HISS gives Ge on Zn's site near the interface of amorphous HfO2 on amorphous InGaZn4O7 (2.3 Å into the amorphous InGaZn4O7 from interface 1) (remark: one site in one model; shallow levels aren't counted) a stable charge across the gap of amorphous InGaZn4O7 of 2 e.
HSE06 hybrid DFT predicts that oxygen-vacancy–hydrogen complex near the interface of an amorphous Al2O3 film on amorphous InGaZn4O7 (at a depth of 0.4 Å in amorphous Al2O3 from interface 2) (remark: one site in one model; shallow levels aren't counted; the passivant doesn't stay bonded at the defect; a nearby site is lower; a lower state of another sort isn't counted; includes a wider rearrangement of the stack) has a stable charge across the gap of amorphous InGaZn4O7 of 3 e.